Compound  Symmetry  Case  Method  Computed band gap after filling with hydrogen [eV]
GdNiSi  P-6m2, #187  element: H  r²SCAN  0.00